First-principles data

compound & symmetry & system & functional & vacuum work function [eV] \\
\hline
Ta2TiC3 & Immm & (001) surface, 9.3 Å film & LDA & 4.38 \\